First-principles data

r2SCAN+U gives Rb<sub>2</sub>LiCrF<sub>6</sub> (space group Fm-3m) a computed band gap of 4.02 eV.
r²SCAN predicts that AgF (space group Pm-3m) has a computed band gap of 0.00 eV. In experiments on AgF (rocksalt, Fm-3m), the band gap is 2.8 eV (indirect).
QSGW predicts that RhBO<sub>3</sub> (space group R-3c) has a computed band gap of 4.02 eV.
GGA-PBEsol predicts that NaTi<sub>2</sub>N<sub>3</sub> (space group Imm2) has a computed band gap of 1.02 eV.
r²SCAN predicts that Zr<sub>3</sub>TiO<sub>8</sub> (space group P1) has a computed band gap of 3.67 eV.
HSE06 predicts that CuZn<sub>2</sub>ScS<sub>4</sub> (space group R3m) has a computed band gap of 2.05 eV.
r2SCAN+rVV10 predicts that Hg<sub>2</sub>InNbF<sub>6</sub> (space group P-31m) has a computed band gap of 0.00 eV.
HSE06 predicts that Sb<sub>2</sub>O<sub>2</sub>IBr (space group Cm) has a computed band gap of 2.72 eV.